r2SCAN gives a Ga atom (bonded to 4 O at 1.83 to 1.89 Å) (the higher in coupling of 2 such) in non-crystalline In–Ga–Zn oxide with [In]:[Ga]:[Zn] = 3:1:2 (defect-free, melt-quenched sample 5) (remark: such values missed their lab check; a learned potential made the glass) a quadrupole coupling C_Q of ⁷¹Ga of 23.9 MHz and a field-gradient asymmetry η of 0.60. HSE06 ΔSCF on r2SCAN+rVV10 geometries gives a Ru atom (in a molecule with no bond to the surface; bonded to 10 C) of intact adsorbed RuCp2 on amorphous SiO₂ surface at a coverage of 4.1 OH per nm² (adsorption density 0.69 nm⁻²) (remark: its lab check passed, but had no case like this; one small patch, and a learned potential made the glass; the surface is metastable, as it has a lower form; its calibration, in a metal, may not carry over; less sure for a transition metal in a compound) a core-level Ru 3d5/2 binding energy (from the vacuum level of the adsorbate-free surface, calibrated to one measured line) of 286.02 eV. PBE0-D3(BJ) gives gaseous Mo(NEt2)5 a dipole moment of 0.33 D, a HOMO energy of -4.53 eV, a calculated HOMO-LUMO gap of 3.08 eV, a zero-point energy of 1834.4 kJ/mol, a standard entropy at 298 K of 877 J/(mol K) and a harmonic wavenumber of the strongest infrared band of 1042 cm-1. r2SCAN ΔSCF gives a Zn-site vacancy in InGaZnO₄ (IGZO) [#10] (Ga and Zn ordered in rows, charge -2, atom: Zn with 5 O at 1.96 to 2.12 Å, 3.1 Å from the defect) (remark: such values missed their lab check, which had only other elements) a core-level Zn 2p binding-energy shift (relative to the perfect crystal) of -0.85 eV, an initial-state part of the Zn 2p shift (relative to the perfect crystal) of -0.89 eV and a final-state (screening) part of the Zn 2p shift (relative to the perfect crystal) of 0.04 eV. LDA gives tetragonal (P42/nmc) ZrO2 with Sn on 25% of the cation sites (stress-free, one quasi-random Zr24Sn8O64 cell) (remark: not checked against measurements) a mean optical permittivity of 5.38. r2SCAN+rVV10 gives N₂H₄(ads) on a-HfO₂, OH site density 6.7 /nm² (molecular adsorption, coverage 0.84 nm⁻²) (remark: not checked against measurements; one small patch, and a learned potential made the glass) an adsorption energy (negative if bound) of -1.44 eV. r2SCAN+rVV10 gives the reaction O-H* + MoCl5 → O-MoCl4* + HCl at a full inhibitor layer of 1,2,4-triazole (bound by triazole + OH* → C2H2N3* + H2O; 2.7 per nm²), less one molecule per cell, on a-Al₂O₃ with a surface OH coverage of 7.2 per nm² (1.11 nm² periodic slab model) (remark: one patch of a glass that a learned potential made; the slab has a lower form) a reacting H-Cl distance at the transition state of 1.63 Å, a reacting Mo-O distance at the transition state of 1.88 Å, a reacting O-H distance at the transition state of 1.12 Å and a reacting Mo-Cl distance at the transition state of 3.10 Å. ωB97M-V//ωB97X-D3(BJ) gives gaseous Nb(NtBu)H (name: (tert-butylimido)hydridoniobium) (remark: not checked against measurements; a ground state's spin is unsure) an adiabatic electron affinity of 0.81 eV and an anion vertical detachment energy of 1.13 eV.